Simulation summary

| formula | symmetry | case | theory | result | measured |
|---|---|---|---|---|---|
| BeH5B | C2, no. 5 | - | DFT (r2SCAN) | density 0.68 g/cm³; cohesive energy 3.20 eV/atom | - |
| sodium aluminum phosphide (Na3AlP2) | I-42d, no. 122 | - | DFT (r2SCAN) | density 2.09 g/cm³; cohesive energy 2.82 eV/atom | Na3AlP2 (orthorhombic, Ibam): density 1.94 g/cm³ (calculated from X-ray cell) |
| thallium iron oxide (TlFeO2) | R32, no. 155 | - | DFT (r2SCAN) | density 7.60 g/cm³; cohesive energy 4.46 eV/atom | - |
| Hg2WS2 | P3m1 | - | r2SCAN+rVV10 | density 10.14 g/cm³; cohesive energy 3.72 eV/atom | - |
| intermetallic CoZnGa2 | P42/mnm, no. 136 | - | DFT-PBE | density 6.98 g/cm³; energy above competing phases -17 meV/atom; cohesive energy 3.08 eV/atom; states at Fermi level 0.27 per eV per atom | - |
| CsAsBr6 | R-3, no. 148 | - | DFT (r2SCAN) | density 4.20 g/cm³; cohesive energy 2.13 eV/atom | - |
| lithium orthotantalate | Pmn21, no. 31 | - | DFT (r2SCAN) | density 4.91 g/cm³; energy above competing phases 47 meV/atom; cohesive energy 5.65 eV/atom | - |
| SrCrHO2 | Pmma | - | DFT-PBE | density 5.07 g/cm³; energy above competing phases 22 meV/atom; cohesive energy 4.65 eV/atom | - |
| barium nickel oxide (BaNiO2) | Cmcm, no. 63 | - | DFT (r2SCAN) | density 6.04 g/cm³; energy above competing phases -80 meV/atom; cohesive energy 5.16 eV/atom | - |
| cesium manganese sulfide (Cs2MnS2) | Ibam, no. 72 | - | DFT (r2SCAN) | density 3.88 g/cm³; energy above competing phases -41 meV/atom; cohesive energy 3.44 eV/atom | - |
| Ni2TlSbTe2 | P63/mmc, no. 194 | - | DFT (r2SCAN) | density 8.31 g/cm³; energy above competing phases 17 meV/atom; cohesive energy 3.34 eV/atom; states at Fermi level 0.47 per eV per atom | - |
| vanadyl dibromide | Imm2, no. 44 | - | r2SCAN+rVV10 | density 4.45 g/cm³; energy above competing phases -39 meV/atom; cohesive energy 4.33 eV/atom | - |
| potassium magnesium cadmium phosphide (KMg2Cd2P3) | R-3m, no. 166 | - | r2SCAN+rVV10 | density 3.57 g/cm³; energy above competing phases 38 meV/atom; cohesive energy 2.76 eV/atom | - |
| lithium aluminum telluride | R3m, no. 160 | - | r2SCAN+D3 | density 4.15 g/cm³; energy above competing phases 146 meV/atom | - |
| BaCoO2 | P21/c | - | r2SCAN+U | density 5.68 g/cm³; energy above competing phases 22 meV/atom | - |
| intermetallic LaRu3Ga2 | P6/mmm, no. 191 | without spin polarization | DFT (r2SCAN) | density 9.19 g/cm³; cohesive energy 5.09 eV/atom; states at Fermi level 1.28 per eV per atom | - |
| thallium lanthanum telluride (TlLaTe2) | Fm-3m, no. 225 | - | r2SCAN+rVV10 | density 7.92 g/cm³; energy above competing phases 130 meV/atom; cohesive energy 4.09 eV/atom | - |
| Li2Th3Sb2O4 | I4/mmm | - | DFT-PBEsol | density 8.54 g/cm³ | - |
| α-palladium dichloride | - | - | r2SCAN+rVV10 | density 4.38 g/cm³; energy above competing phases 36 meV/atom; cohesive energy 3.01 eV/atom | density 4 g/cm³ (rhombic); PdCl2 (phase not stated): cohesive energy 2.83 eV per atom (heats of formation) |
| K4Pd2Sn9 | I4mm | - | DFT-PBE | density 4.46 g/cm³; energy above competing phases 27 meV/atom; cohesive energy 2.92 eV/atom | - |
| Cr2GeO6 | P21, no. 4 | - | r2SCAN+U+rVV10 | density 5.37 g/cm³; states at Fermi level 0.08 per eV per atom | - |
| NiMn(BO3)2 | R-3 | - | DFT (r2SCAN) | density 4.54 g/cm³; energy above competing phases 12 meV/atom; cohesive energy 5.86 eV/atom | - |
| titanium tantalum nitride (Ti4TaN5) | I4/mmm, no. 139 | - | DFT (r2SCAN) | density 7.54 g/cm³; energy above competing phases 63 meV/atom; cohesive energy 6.83 eV/atom; states at Fermi level 0.40 per eV per atom | - |
| lithium beryllium oxide (Li10Be2O7) | P-1, no. 2 | - | DFT-PBE | density 2.11 g/cm³; energy above competing phases 45 meV/atom; cohesive energy 4.37 eV/atom | - |